With ωB97M-V/SMD//B3LYP-D4, we obtain for NH2O⁻-mediated Si–O bond scission in the SiO2 model cluster Si(OH)F2-OSiH3 in water (associative pathway, 3 additional explicit waters, etchant concentration 1 mol/L) (remark: this method missed its lab check) a ΔE_elec of the product complex vs. separated reactants of -111.8 kJ/mol. Calculations on the gas-phase reaction SiH3(NEtMe) → SiH3 + NEtMe with a collision-limit estimate on CCSD(T)//PBE0-D3(BJ) (remark: not checked against measurements) yield a maximum possible log10 k∞ at 200 °C, k∞ in s⁻¹ of -22.3, a maximum possible log10 k∞ at 300 °C, k∞ in s⁻¹ of -15.2 and a maximum possible log10 k∞ at 400 °C, k∞ in s⁻¹ of -10.2. Calculations on AlH(N(CH3)3)* → AlH* + N(CH3)3* on the Ir(111) surface with harmonic transition-state theory on rev-vdW-DF2 (remark: this method missed its lab check on barriers; the barrier may be far too high, as the path may not begin at the reactant's lowest pose) yield a log10 of the reverse rate constant in s⁻¹ at 300 °C, per site at unit coverages of 6.2. Calculations on an O vacancy holding two H in amorphous In-Zn oxide (In:Zn = 2:1) (mean over sites) with HISS (remark: a learned potential made the glass; not checked against measurements) yield a (+2/0) thermodynamic transition level below the conduction band edge of -0.66 eV and a (+2/0) charge transition level below the conduction band minimum, after any downhill hop in each charge state of -0.62 eV. With r2SCAN+rVV10//rev-vdW-DF2, we obtain for θ-CuAl2(001), Al-terminated: cyclo[CCH2CHCHCHCHCH2CH]* → cyclo[CCH2CHCHCHCHCHCH]* + H* (remark: the same calculation in rev-vdW-DF2 missed its lab check) a forward barrier Ea,fwd, referenced to the adsorbed reactant of 1.17 eV. With ωB97X-D3(BJ), we obtain for gaseous AlH2Cl a permanent dipole moment of 1.30 D. With LAK on r2SCAN geometries, we obtain for an O atom (bonded to 2 Ga and 2 Zn; 3.80 Å from the defect) at an O vacancy (charge 0; the missing O was bonded to 1 In, 2 Ga and 1 Zn; nearest metals Ga at 1.5 Å, Ga at 1.7 Å, Zn at 2.2 Å, In at 2.4 Å and Ga at 3.5 Å) in amorphous InGaZnO4 (remark: such values missed their lab check; a learned potential made the glass) a ¹⁷O C_Q of -3.08 MHz. With RPBE ΔSCF on r2SCAN+rVV10 geometries, we obtain for a Si atom (in F3Si; bonded to 3 F, and to Co of the surface) of reacted SiF4 (split into F3Si (on Co) and F (on Si)) on clean CoSi2(111) with the surface stacking sequence Si/Co/Si (adsorbed at an areal density of 0.91/nm²) (remark: not checked against measurements; other products may be lower) a ΔEB(Si 2p3/2) relative to Si bound to 4 F in SiF4(g), with the adsorbate-free work function φ added to the Fermi-referenced EB of -5.09 eV. Calculations on the gas-phase reaction GaMe2(SH) → GaMe2 + SH with PBE0-D3(BJ) yield a Ga-S bond length to the leaving ligand in the reactant of 2.211 angstrom, a sum of Wiberg-Mayer bond orders to the leaving ligand of 1.09, a relaxed bond stiffness (inverse compliance) of the bond being cleaved of 195 N/m, a q_Bader(LG), reactant (LG = leaving group) of -0.51 e and an electronic dissociation energy to frozen fragments of 384 kJ/mol. With r2SCAN+rVV10, we obtain for a gain peak (mostly the umbrella of CH3 bonded to N; the lower in wavenumber of 2 such) in the infrared difference spectrum (after less before, reacting groups only, field normal to the surface, 20 cm-1 line width) of the step Ge-H* + SiMe3(NMe2) → Ge-NMe2* + SiHMe3 on Ge(100)-(2×1), with one H on each dimer atom (1.3 nm² cell) (remark: the product may have lower forms) a harmonic frequency of 1419 cm⁻¹. Calculations on interstitial W in diamond cubic Si (Fd-3m) (net spin 1 μB at charge +1 and 0 μB at charge 0) with r²SCAN (remark: the carrier changes its orbital on the way; such barriers missed their lab check, and real ones can be far lower) yield an electron capture barrier from Marcus theory (initial charge state +1) of 1.18 eV and a Marcus barrier for hole capture in charge state 0 of 0.01 eV. With optB88-vdW//rev-vdW-DF2, we obtain for the reaction Ru(dmbd)(CO)3* + O* → Ru(CH3C(CH)C(CH2)CH3)(CO)3* + OH* on Ru(10-11) (dmbd: 2,3-dimethylbutadiene) (remark: this method puts whole depositions too far uphill) a reaction energy with each species adsorbed separately of 0.07 eV. With LAK, we obtain for Mo on Al's site in a stack of amorphous Al2O3 between Mo(110) electrodes (4-fold O-coordinated site in a-Al2O3, 9.0 Å from the electrode's outermost plane at interface 1, 8.9×10¹³ cm⁻²) (remark: one site in one model) a charge state q(EF = EF,electrode) of 0.00 e. With transition-state theory on HSE06-D3(BJ)//r2SCAN+rVV10, we obtain for the reaction H* + H* → H2(g) (recombinative desorption) at the two atoms of one dimer (Ge-H and Ge-H) on Si(001)-(2×1)-H surface (2.36 nm² surface cell) (remark: r2SCAN+rVV10 missed its lab check on barriers) a log10 of the rate constant in s⁻¹ at 400 °C of -3.0, a log10 of the rate constant in s⁻¹ at 600 °C of 0.8, a log10 of the rate constant in s⁻¹ at 800 °C of 3.2 and a log10 of the rate constant in s⁻¹ at 1000 °C of 4.9. With RPBE//rev-vdW-DF2, we obtain for the dissociation of adsorbed C2H5 into adsorbed C2H4 and H on Cu(111) a forward barrier Ea,fwd, referenced to the adsorbed reactant of 0.87 eV. Calculations on VOF2⁺ formation from gaseous VOF3⁺ by neutral loss of F with ωB97M-V//ωB97X-D3(BJ) (remark: not checked against measurements) yield a ΔE of dissociation at 0 K of 2.24 eV. Calculations on an O atom (bonded to 2 In and 2 Zn; 2.97 Å from the defect) at interstitial H (charge +1; as a hydroxyl; nearest metals Zn at 2.2 Å, In at 2.5 Å, In at 2.6 Å, In at 2.7 Å and In at 2.9 Å) in amorphous InGaZnO_x (In/Ga/Zn molar ratio 10/1/1) with r²SCAN (remark: such values missed their lab check; a learned potential made the glass) yield a ¹⁷O C_Q of 1.82 MHz and an electric field gradient asymmetry parameter of 0.84. With ωB97M-V/SMD//B3LYP-D4, we obtain for the second intermediate in the aqueous cleavage of the Si-O bond of Si(OH)3-OC2H5 (a cluster model of deposited SiO2) by HF2⁻ (3 further explicit waters, etchant at 1 mol/L, associative path; at this point: adduct) a WBI(Si–O_leaving) of 0.40, an IAO atomic charge at the Si centre of 1.92 e, an IAO atomic charge on the departing O atom of -0.59 e and a Si-F Wiberg bond order (new bond) of 0.51. With RPBE//PBE0-D3(BJ), we obtain for the gas-phase reaction Nb((CH3)3CN)(N(CH3)2)3 → NbH((CH3)3CN)(N(CH3)2)2 + CH3NCH2 (remark: not checked against measurements) a ΔHr(T = 298 K) of 130.7 kJ/mol. Calculations on Ga/Nb co-substituted Pca2₁ HfO2 (Ga on 12.5% of cation sites, Nb on 12.5% of cation sites) (zero stress, single Hf24Ga4Nb4O64 SQS, single domain, axis 1 ∥ long axis, axis 3 ∥ P (fluorite reference)) with DFT-LDA (remark: not checked against measurements) yield an elastic constant C44 of 78 GPa, an elastic constant C55 of 76 GPa and an elastic constant C66 of 114 GPa. Calculations on the gas-phase reaction Hf(CH3O)3Cp + Si(OH)(CH3)(OSiH3)2 → Hf(OSi(CH3)(OSiH3)2)(CH3O)2Cp + CH3OH (second reactant: a molecular model of a silanol beside a methyl; surface modeled: a low-k organosilicate) with ωB97M-V//ωB97X-D3(BJ) yield an Eckart-barrier tunneling enhancement factor at the highest saddle point at 100 °C of 1, an Eckart-barrier tunneling enhancement factor at the highest saddle point at 200 °C of 1, an Eckart-barrier tunneling enhancement factor at the highest saddle point at 300 °C of 1 and an Eckart-barrier tunneling enhancement factor at the highest saddle point at 400 °C of 1. Calculations on the gas-phase reaction Y(vinyl)Cl2 → YCl2 + vinyl with r2SCAN-D4//PBE0-D3(BJ) (remark: not checked against measurements) yield a bond dissociation enthalpy, ΔH_298 of 323.7 kJ/mol. Calculations on PH3 adsorbed on fluorinated β-Ga2O3(010), with 2.9 terminal F and 8.7 bridging F per nm² (coverage 0.73 per nm², intact) with RPBE-D3//r2SCAN+rVV10 (remark: not checked against measurements; the surface is metastable, as it has a lower form; a bond of the surface opens) yield an energy of adsorption, negative when adsorption is favorable of -1.17 eV. With CCSD(T)//PBE0-D3(BJ), we obtain for the gas-phase reaction GaMe3(SMe2) → GaMe3 + Me2S a bond dissociation enthalpy, ΔH_298 of 56.6 kJ/mol. With ωB97M-V//ωB97X-D3(BJ), we obtain for the O⁻ + W(NH2)2 dissociation channel of isolated WO(NH2)2⁻ (remark: not checked against measurements; a ground state's spin is unsure) a ΔE of dissociation at 0 K of 7.05 eV. Calculations on Mn_6 on clean TiN(100) (without surface reaction) with GGA-PBEsol (remark: the same calculation in r2SCAN+rVV10 missed its lab check) yield an energy of the heaped or upright form less the flat-lying form of -0.35 eV. With scalar-relativistic PBE0, we obtain for an isolated pair of neutral Mo and Os atoms (lowest electronic state found, classical scattering by the repulsive part of the potential, by centre-of-mass energy) (remark: not checked against measurements) a σMT(E = 100 eV) of 4.73 Å², a σMT(E = 300 eV) of 3.24 Å², a σMT(E = 1000 eV) of 1.95 Å² and a σMT(E = 3000 eV) of 1.09 Å². Calculations on H interstitial near the interface of SiO2 and Si0.75Ge0.25(001) strained to Si (1.0 Å into the Si0.75Ge0.25 from interface 2, bonded to 1 O at charge +1, bonded to 1 Si at charge -1) with r²SCAN (remark: one site in one model; shallow levels aren't counted; its depth differs with its charge) yield a q(EF = E_VBM), Si0.75Ge0.25 of 1 e and a thermodynamically stable charge state at EF = E_CBM in Si0.75Ge0.25 of -1 e. Calculations on the gas-phase reaction Al(N(CH3)2)(CH3)2 → Al(CH3)2 + N(CH3)2 with RPBE//PBE0-D3(BJ) (remark: not checked against measurements) yield a ΔHr(T = 298 K) of 333.8 kJ/mol. Calculations on a 4-atom Nb cluster on single-layer hexagonal BN (most stable cluster geometry obtained, surface reaction not included) with rev-vdW-DF2 (remark: the same calculation in r2SCAN+rVV10 missed its lab check; the program warned about an electronic state) yield an energy released per atom on forming the adsorbed cluster from free gas-phase atoms (positive if exothermic) of 4.29 eV. With DLPNO-CCSD(T)/CBS//B3LYP-D4 plus ωB97M-V/SMD solvation, we obtain for the aqueous cleavage of the Ga-P bond of Ga(OH)2(H2O)-PH2 (a cluster model of GaP) by HCl (3 further explicit waters, etchant at 1 mol/L, its parts already together, a path on which the metal first binds the new group) (remark: this method missed its lab check; includes the metal's uptake of water; the metal may hold too few waters) a ΔG of the reactant complex vs. separated reactants (25 °C) of -27.0 kJ/mol, a ΔG(INT1) at 25 °C relative to separated reactants (scissile bond intact, incoming non-water ligand coordinated to the metal) of -56.2 kJ/mol, a Gibbs free energy of TS2 (3 H transfers) relative to the separated reactants at 25 °C of 18.2 kJ/mol, a ΔG(IM2) relative to isolated reactants (bond unbroken, new metal-bound group other than H₂O, T = 25 °C) of -29.6 kJ/mol and a relative free energy of the product complex (PC) at 25 °C, with the sum of the isolated reactants set to zero of -38.9 kJ/mol. Calculations on the reaction Ni(CO)4* → Ni(CO)3* + CO* on Al/Ni-terminated NiAl(110) precovered with 6.4 CO per nm² (0.94 nm² cell) with harmonic transition-state theory on rev-vdW-DF2 (remark: this method missed its lab check on clean surfaces' barriers; any barrier to entering the layer is left out; may be too fast, as any rise to the separated fragments isn't counted) yield a log10(sr) at 300 °C, with sr the reactive sticking coefficient without blocking by the layer of -6.1.